wurtzite GaN [P63mc], B on Ga's site next to Li on Ga's site, net spin 1 μB at charge -1 and 0 μB at charge -2 by DD-r2SCAN + one-dimensional multiphonon theory with HSE06 coupling (remark: from an extrapolated curve; other routes probably dominate; such values missed their lab check badly, and real capture can be far faster) -> hole capture cross-section σ_p at 300 K via direct multiphonon emission, defect charge q = -2 before capture 6.7e-16 cm²
monoclinic HfO2 [P21/c], Y on Hf's site next to a vacancy of O, on the O site with 3 Hf neighbours at a mean 2.08 Å, net spin 0 μB at charge +1 and 1 μB at charge 0, in a metastable form at charge 0 by r2SCAN + one-dimensional multiphonon theory with HSE06 coupling (remark: the host also self-traps holes; other routes probably dominate; such values missed their lab check badly, and real capture can be far faster) -> hole capture cross-section σ_p at 300 K via direct multiphonon emission, defect charge q = 0 before capture 1.9e-23 cm²
cubic GaAs, Ti_i center, net spin moment: 2 μB for charge +2, 3 μB for charge +1 by HSE06 + one-dimensional multiphonon theory (remark: from an extrapolated curve; other routes probably dominate; depends on where the coupling is taken; such values missed their lab check badly, and real capture can be far faster) -> hole capture cross-section σ_p at 300 K via direct multiphonon emission, defect charge q = +1 before capture 1.4e-23 cm², hole capture cross-section σ_p at 450 K via direct multiphonon emission, defect charge q = +1 before capture 4.6e-22 cm², hole trapping coefficient at 300 K via direct multiphonon emission, trap charge state +1 prior to capture 2.1e-16 cm³/s, E_a of the hole-capture cross-section σ_p(T) around 300 K (initial charge state q = +1) 0.23 eV
corundum (Al2O3), Si_Al center, net spin moment: 0 μB for charge +1, 1 μB for charge 0 by r2SCAN + one-dimensional multiphonon theory with HSE06 coupling (remark: one charge is never the lowest (negative U); from an extrapolated curve; other routes probably dominate; such values missed their lab check badly, and real capture can be far faster) -> direct multiphonon electron capture cross-section at 300 K, charge state +1 4.6e-19 cm²
diamond cubic Si, O_Si center, net spin moment: 1 μB for charge +1, 0 μB for charge 0 by r2SCAN + one-dimensional multiphonon theory with HSE06 coupling (remark: it has rearranged away from the named sites; a lower electronic state was found; one charge would lose its carrier to a band; such values missed their lab check badly, and real capture can be far faster) -> hole capture cross-section σ_p at 300 K via direct multiphonon emission, defect charge q = 0 before capture 7.9e-18 cm²
cubic Y2O3 [Ia-3], Ti on Y's site, on the Y site with 6 O neighbours at a mean 2.28 Å, net spin 1 μB at charge 0 and 2 μB at charge -1 by HISS + one-dimensional multiphonon theory with HSE06 coupling (remark: a lower electronic state was found; other routes probably dominate; such values missed their lab check badly, and real capture can be far faster) -> direct multiphonon electron capture cross-section at 300 K, charge state 0 5.6e-19 cm²
4H-SiC, (V_C–S_C) defect complex, at the h site of C and the k site of C, spin moment 0 μB in charge state +2 and 1 μB in charge state +1 by HISS + one-dimensional multiphonon theory with HSE06 coupling (remark: from an extrapolated curve; other routes probably dominate; such values missed their lab check badly, and real capture can be far faster) -> direct multiphonon electron capture cross-section at 300 K, charge state +2 8e-19 cm²
beta-Ga2O3 [C2/m], (V_O–Sn_Ga) defect complex, Ga site of CN 6 (mean Ga–O 2.00 Å) plus O site of CN 4 (mean O–Ga 2.01 Å), net spin 1 μB at charge +2, 0 μB at charge +1, metastable at charges +2 and +1 by r2SCAN + one-dimensional multiphonon theory with HSE06 coupling (remark: one charge is never the lowest (negative U); the pair isn't bound at some charges; the host also self-traps holes; the repulsion is overstated; such values missed their lab check badly, and real capture can be far faster) -> hole capture cross-section σ_p at 300 K via direct multiphonon emission, defect charge q = +1 before capture 1.5e-20 cm²
HfZrO4 [Pc], (H_i–Al_Zr) defect complex, net spin moment: 0 μB for charge 0, 1 μB for charge -1 by r2SCAN + one-dimensional multiphonon theory with HSE06 coupling (remark: one charge is never the lowest (negative U); one charge would lose its carrier to a band; from an extrapolated curve; such values missed their lab check badly, and real capture can be far faster) -> direct multiphonon electron capture cross-section at 300 K, charge state 0 1.6e-18 cm²
monoclinic ZrO2, C_O center, O site type: 3 × Zr at mean 2.09 Å, spin polarization 2 μB at q = +2 and 1 μB at q = +1, metastable minimum used for q = +2 by r2SCAN + one-dimensional multiphonon theory with HSE06 coupling (remark: one charge is never the lowest (negative U); other routes probably dominate; such values missed their lab check badly, and real capture can be far faster) -> direct multiphonon electron capture cross-section at 300 K, charge state +2 1.2e-18 cm²
zinc-blende SiGe, (H_i–C_Si) defect complex, chemically ordered alloy, total spin moment of 1 μ_B in the 0 charge state and 0 μ_B in the -1 charge state, with the -1 state in a metastable geometry by HISS + one-dimensional multiphonon theory with HSE06 coupling (remark: the same atoms are lower as another defect; such values missed their lab check badly, and real capture can be far faster) -> direct multiphonon electron capture cross-section at 300 K, charge state 0 4.5e-14 cm²
β-Si3N4, Ta_i center, net spin moment: 2 μB for charge +3, 3 μB for charge +2 by HISS + one-dimensional multiphonon theory with HSE06 coupling (remark: the repulsion is overstated; such values missed their lab check badly, and real capture can be far faster) -> hole capture cross-section σ_p at 300 K via direct multiphonon emission, defect charge q = +2 before capture 5.9e-24 cm²
hexagonal GeO2, Mg_Ge center, net spin moment: 1 μB for charge -1, 0 μB for charge -2 by r2SCAN + one-dimensional multiphonon theory with HSE06 coupling (remark: from an extrapolated curve; other routes probably dominate; such values missed their lab check badly, and real capture can be far faster) -> hole capture cross-section σ_p at 300 K via direct multiphonon emission, defect charge q = -2 before capture 4.7e-20 cm²
rutile TiO2, Rh_Ti center, net spin moment: 3 μB for charge +2, 2 μB for charge +1 by DD-r2SCAN + one-dimensional multiphonon theory with HSE06 coupling (remark: depends on the cell's size; the host also self-traps holes; from an extrapolated curve; other routes probably dominate; such values missed their lab check badly, and real capture can be far faster) -> hole capture cross-section σ_p at 300 K via direct multiphonon emission, defect charge q = +1 before capture 3.2e-17 cm²
zinc-blende GaP [F-43m], Pd on Ga's site, net spin 1 μB at charge -2 and 0 μB at charge -3 by r2SCAN + one-dimensional multiphonon theory with HSE06 coupling (remark: such values missed their lab check badly, and real capture can be far faster) -> direct multiphonon electron capture cross-section at 300 K, charge state -2 1.7e-18 cm²
InGaZnO4 [P2/m], (V_Zn–Al_Zn) defect complex, cation-ordered structure, total magnetic moment 1 μB for q = +2 and 0 μB for q = +1 by DD-r2SCAN + one-dimensional multiphonon theory with HSE06 coupling (remark: one charge is never the lowest (negative U); other routes probably dominate; such values missed their lab check badly, and real capture can be far faster) -> direct multiphonon electron capture cross-section at 300 K, charge state +2 5.1e-16 cm²
α-quartz SiO2, (Zr_Si–As_Si) defect complex, net spin moment: 1 μB for charge 0, 0 μB for charge -1 by DD-r2SCAN + one-dimensional multiphonon theory with HSE06 coupling (remark: one charge is never the lowest (negative U); such values missed their lab check badly, and real capture can be far faster) -> direct multiphonon electron capture cross-section at 300 K, charge state 0 1.5e-23 cm²
wurtzite ZnO, (H_i–Cu_Zn) defect complex, net spin moment: 1 μB for charge +1, 0 μB for charge 0 by HSE06 + one-dimensional multiphonon theory (remark: other routes probably dominate; depends on where the coupling is taken; such values missed their lab check badly, and real capture can be far faster) -> hole capture cross-section σ_p at 300 K via direct multiphonon emission, defect charge q = 0 before capture 1e-18 cm², hole capture cross-section σ_p at 150 K via direct multiphonon emission, defect charge q = 0 before capture 3.5e-19 cm², hole capture cross-section σ_p at 450 K via direct multiphonon emission, defect charge q = 0 before capture 2.2e-18 cm², hole trapping coefficient at 300 K via direct multiphonon emission, trap charge state 0 prior to capture 9.1e-12 cm³/s, E_a of the hole-capture cross-section σ_p(T) around 300 K (initial charge state q = 0) 0.05 eV